crystal  functional  remark  result
VN deposited on InAlAs2(001)  r2SCAN with HSE06 band edges  this method failed a lab check: a barrier's change between two contacts on one III–V crystal; this method failed a lab check: a barrier's change between two nitrides or other such compounds on Si or Ge  electron barrier 0.86 eV; hole barrier 0.50 eV
C2/c Lu2SiO5(20-1) on F-43m BP(110)  r2SCAN+rVV10  -  work of separation 1.22 J/m²; shortest distance across 1.48 Å; interface dipole -1.96 eV
bilayer with In2Se3-oct on top of PdS2  HSE06 with r2SCAN's spin-orbit shift  -  calculated lower sheet's gap 2.214 eV; calculated upper sheet's gap 1.504 eV
V3Si deposited on AlN(0001)  r2SCAN with HSE06 band edges  this method failed its lab check  electron barrier 1.68 eV; hole barrier 3.93 eV
Im-3m Ta(110) on C2/m NbAs2(20-1)  r2SCAN+rVV10  -  work of separation 4.67 J/m²; shortest distance across 2.61 Å; contact potential -0.11 eV
Pm-3n Nb3Au(100) on Pm-3m FeNi3(100)  r2SCAN+rVV10  -  work of separation 4.71 J/m²; shortest distance across 2.48 Å; contact potential -0.10 eV
Pnma LaScO3(100) on P42/mnm IrO2(100)  r2SCAN+rVV10  this method missed its lab check  static permittivity of the film's bulk crystal along the normal 28.2; electronic permittivity of the film's bulk crystal along the normal 4.65
a-SiO2/mostly crystalline HfO2 interface with a 75/25 Li/Ta mixed-oxide layer  r2SCAN with HSE06's opening  a learned potential made the glass  calculated slab gap 4.893 eV
I4/mcm AgAuF4(101) on P6_3/mmc BN(0001)  r2SCAN+rVV10  -  work of separation 0.20 J/m²; shortest distance across 2.72 Å; interface dipole 0.96 eV
P-4m2 AlGaAs2(100) [zincblende (110)] on P-3m1 BaMg2Bi2(10-11)  r2SCAN+rVV10  -  work of separation 0.61 J/m²; shortest distance across 2.58 Å; interface dipole 1.11 eV
Im-3m Fe(110) on F-43m LiZnN(110)  r2SCAN+rVV10  -  shortest distance across 1.89 Å; interface dipole 2.60 eV
P6_3/mmc Ti(10-11) on Fdd2 Ba3P4(110)  r2SCAN+rVV10  this method failed a lab check: work of separation  work of separation 2.58 J/m²
Pn-3m SiC2N4(111) with a C2/m CuNbO3(021) overlayer  r2SCAN+rVV10 with HSE06 band edges  -  valence offset (film less substrate) 0.66 eV; conduction offset (film less substrate) -2.66 eV
Pm-3m LiTl(110) on F-43m InP(110)  r2SCAN+rVV10 with HSE06 band edges  this method failed a lab check: a barrier's change between two metals on one substrate  electron barrier 0.43 eV; hole barrier 0.95 eV
P4mm BaTiO3(110) on P-4m2 InGaP2(100) [zincblende (110)]  r2SCAN+rVV10  -  work of separation 1.18 J/m²; shortest distance across 1.97 Å; interface dipole -2.00 eV
CrB deposited on SiGe(110)  r2SCAN with HSE06 band edges  this method failed its lab check  electron barrier 0.59 eV; hole barrier 0.45 eV
R-3c Zr3O(0001)/Fm-3m MgO(100)  r2SCAN+rVV10 with HSE06 band edges  this method failed a lab check: a barrier's change between two metals on one substrate  electron barrier 2.09 eV; hole barrier 4.60 eV
GaNi on amorphous HfO2  r2SCAN with HSE06 band edges  a learned potential made the glass; doubtful  hole barrier 3.786 eV
YCo2 deposited on AlGaN2(0001)  r2SCAN with HSE06 band edges  this method failed its lab check  electron barrier 0.70 eV; hole barrier 3.48 eV
Pca2_1 ZrO2(210) on P4/mmm TiAl(101)  r2SCAN+rVV10  this method missed its lab check  electronic permittivity of the film along the normal 5.00
P-4m2 Ga2AsP(001) [zincblende (100)] on I-42d ZnGeAs2(100), fit 3  r2SCAN+rVV10  -  shortest distance across 2.40 Å
interface of Al0.75Ga0.25N with Al0.125Ga0.875N, coherently strained to (0001)-oriented AlN  HSE06 + spin-orbit coupling  this method failed a lab check: barrier for holes  hole barrier from the first layer into the second -0.646 eV
P2_1/c SrNb2O6(011) on P2/c InNbO4(11-1)  r2SCAN+rVV10  -  work of separation 0.81 J/m²; shortest distance across 2.19 Å; interface dipole -1.49 eV
Fd-3m YRh2(111) on Pnma Fe3C(010)  r2SCAN+rVV10  -  work of separation 3.87 J/m²; shortest distance across 2.51 Å; contact potential -0.75 eV